optB88-vdW//rev-vdW-DF2 gives Ru(dmbd)(CO)3 adsorbed on Ru(0001) precovered with 7.5 NH per nm² (1.59 nm² cell, dmbd: 2,3-dimethylbutadiene) (remark: the same calculation in rev-vdW-DF2 missed its lab check on clean surfaces; a ligand is bound by another atom than usual; an adsorbed state may be short-lived) a change in adsorption energy relative to the clean surface (positive = weaker binding) of 0.88 eV.

r²SCAN+rVV10//rev-vdW-DF2 gives MoO₂Br₂ on H-precovered Mo(321) (10.8 H/nm²) (1.11 nm² of surface per periodic cell) (remark: the same calculation in rev-vdW-DF2 missed its lab check on clean surfaces; it may split as it lands; a ligand has nearly left the adsorbed molecule; an adsorbed state may be short-lived) a change in adsorption energy relative to the clean surface (positive = weaker binding) of 1.54 eV.

RPBE//rev-vdW-DF2 gives HCO adsorbed on Rh(111) with a precoverage of 4.0 CHC nm⁻² (1.01 nm² of surface per periodic cell) (remark: the same calculation in rev-vdW-DF2 missed its lab check on clean surfaces; the surface itself rearranges; the layer rearranges into a lower form than its reference; an adsorbed state may be short-lived) a change in adsorption energy relative to the clean surface (positive = weaker binding) of 0.12 eV.